{"compound": "Rb2PdSSe", "space_group": "Imm2", "system": "(100) surface, 7.4 Å film", "method": "mBEEF", "electron affinity [eV]": 2.22}
{"compound": "In2BiSbTe6", "space_group": "Pm, monoclinic", "system": "2D sheet, 1L nanosheet", "method": "r²SCAN+D4", "remark": "doubtful", "electron affinity [eV]": 4.64}
{"compound": "CdK2GeSe4(100) surface", "space_group": "I-4, tetragonal", "system": "3.8 Å thick", "method": "r2SCAN", "electron affinity [eV]": 3.49}
{"compound": "CuYBaSe3(010) surface", "space_group": "P2_1/m, monoclinic", "system": "4.1 Å thick", "method": "r2SCAN", "electron affinity [eV]": 2.64}
{"compound": "NaTl2AlF6", "space_group": "Fm-3m", "system": "(110) surface, 5.9 Å film", "method": "HSEsol+SOC", "electron affinity [eV]": 2.50}
{"compound": "Bi2SnMg(110) surface", "space_group": "I-42d, tetragonal", "system": "11.9 Å thick", "method": "PBEsol+D3(BJ)", "electron affinity [eV]": 4.19}
{"compound": "Li2CsSb(100) surface", "space_group": "Pmmn, orthorhombic", "system": "14.3 Å thick", "method": "HSE06", "electron affinity [eV]": 2.10}
{"compound": "Rb2NiAs2", "space_group": "Cmcm", "system": "(100) surface, 6.8 Å film", "method": "HSE06", "electron affinity [eV]": 1.14}
{"compound": "Mn2CdBr6", "space_group": "C2/m, monoclinic", "system": "2D sheet, 1L nanosheet", "method": "r²SCAN+rVV10", "electron affinity [eV]": 3.80}
{"compound": "BeK2O2(010) surface", "space_group": "P2_1/c, monoclinic", "system": "5.7 Å thick", "method": "HLE16", "electron affinity [eV]": 1.02}
{"compound": "CoLaPoO6(11-20) surface", "space_group": "P312, trigonal", "system": "10.4 Å thick", "method": "r2SCAN", "electron affinity [eV]": 5.56}
{"compound": "o-HfO2(110) surface", "space_group": "Pca2_1, orthorhombic", "system": "10.9 Å thick", "method": "LDA", "electron affinity [eV]": 2.05, "experiment": "HfO2 (phase not stated): electron affinity 2.7 eV"}
{"compound": "Mg3N2(10-10) surface", "space_group": "P6_3/mmc, hexagonal", "system": "12.0 Å thick", "method": "r2SCAN", "electron affinity [eV]": 2.77}
{"compound": "Al2In3N2P3(11-20) surface", "space_group": "R3m, rhombohedral", "system": "3.8 Å thick", "method": "rMS-RPBEl", "electron affinity [eV]": 3.48}
{"compound": "MnKO4", "system": "slab cut parallel to the (001) plane, around 11 Å in thickness", "method": "r2SCAN", "electron affinity [eV]": 5.62}
{"compound": "ScGeBiTe4", "space_group": "R3m", "system": "sheet, 1 layer", "method": "rev-vdW-DF2", "remark": "doubtful", "electron affinity [eV]": 4.99}